Simulation summary

crystal & symmetry & functional & result \\
\hline
Hf$_{2}$Zr$_{3}$Ir$_{3}$N & No. 193 & GGA-PBEsol & PBEsol orientation-averaged coefficient of linear thermal expansion α at 300 K in the full quasiharmonic approximation 9.7 10⁻⁶/K; PBEsol thermal expansion mode cancellation ratio −α$_{neg}$/α$_{pos}$ at 300 K 0.0 % \\
Mg$_{4}$Rh$_{7}$P$_{6}$ & No. 229 & GGA-PBEsol & PBEsol orientation-averaged coefficient of linear thermal expansion α at 300 K in the full quasiharmonic approximation 10.6 10⁻⁶/K; PBEsol thermal expansion mode cancellation ratio −α$_{neg}$/α$_{pos}$ at 300 K 0.0 % \\
TbTl & No. 63 & GGA-PBEsol & PBEsol orientation-averaged coefficient of linear thermal expansion α at 300 K in the full quasiharmonic approximation 13.7 10⁻⁶/K; PBEsol thermal expansion mode cancellation ratio −α$_{neg}$/α$_{pos}$ at 300 K 0.0 %; mismatch in average coefficient of linear thermal expansion (CLTE) at 300 K against a reference of 21 × 10⁻⁶/K (PBEsol) 8.2 10⁻⁶/K \\
ErGa$_{3}$ & No. 221 & GGA-PBEsol & PBEsol orientation-averaged coefficient of linear thermal expansion α at 300 K in the full quasiharmonic approximation 19.6 10⁻⁶/K; PBEsol thermal expansion mode cancellation ratio −α$_{neg}$/α$_{pos}$ at 300 K 0.0 %; mismatch in average coefficient of linear thermal expansion (CLTE) at 300 K against a reference of 21 × 10⁻⁶/K (PBEsol) 3.2 10⁻⁶/K \\
CaNdAlO4 & I4mm & PBEsol, fully quasi-harmonic & PBEsol orientation-averaged coefficient of linear thermal expansion α at 300 K in the full quasiharmonic approximation 12.7 10⁻⁶/K \\
Sc$_{2}$MgIn & No. 225 & GGA-PBEsol & PBEsol orientation-averaged coefficient of linear thermal expansion α at 300 K in the full quasiharmonic approximation 14.4 10⁻⁶/K; PBEsol thermal expansion mode cancellation ratio −α$_{neg}$/α$_{pos}$ at 300 K 0.0 % \\
La$_{5}$Cu$_{4}$P$_{4}$O$_{4}$Cl$_{2}$ & No. 139 & GGA-PBEsol & PBEsol orientation-averaged coefficient of linear thermal expansion α at 300 K in the full quasiharmonic approximation 16.5 10⁻⁶/K; PBEsol thermal expansion mode cancellation ratio −α$_{neg}$/α$_{pos}$ at 300 K 0.0 %; B(0 K)·[α$_{V}$(300 K)/3]² calculated with PBEsol 19.1 J/(m³ K²) \\
Y2Hg3Pb3 & Pmmm & GGA-PBEsol & PBEsol orientation-averaged coefficient of linear thermal expansion α at 300 K in the full quasiharmonic approximation 24.0 10⁻⁶/K; PBEsol thermal expansion mode cancellation ratio −α$_{neg}$/α$_{pos}$ at 300 K 0.0 %; mismatch in average coefficient of linear thermal expansion (CLTE) at 300 K against a reference of 21 × 10⁻⁶/K (PBEsol) 0.6 10⁻⁶/K \\
BaSi$_{6}$ & No. 63 & GGA-PBEsol & PBEsol orientation-averaged coefficient of linear thermal expansion α at 300 K in the full quasiharmonic approximation 10.4 10⁻⁶/K; PBEsol thermal expansion mode cancellation ratio −α$_{neg}$/α$_{pos}$ at 300 K 0.0 % \\
La$_{3}$Th$_{5}$P$_{8}$ & No. 12 & GGA-PBEsol & PBEsol orientation-averaged coefficient of linear thermal expansion α at 300 K in the full quasiharmonic approximation 6.9 10⁻⁶/K; PBEsol thermal expansion mode cancellation ratio −α$_{neg}$/α$_{pos}$ at 300 K 1 % \\
hexagonal ZrO & P-62m & PBEsol, fully quasi-harmonic & PBEsol orientation-averaged coefficient of linear thermal expansion α at 300 K in the full quasiharmonic approximation 6.6 10⁻⁶/K \\
Al$_{4}$Si$_{9}$P$_{3}$ & No. 115 & GGA-PBEsol & PBEsol orientation-averaged coefficient of linear thermal expansion α at 300 K in the full quasiharmonic approximation 2.2 10⁻⁶/K; PBEsol thermal expansion mode cancellation ratio −α$_{neg}$/α$_{pos}$ at 300 K 55 % \\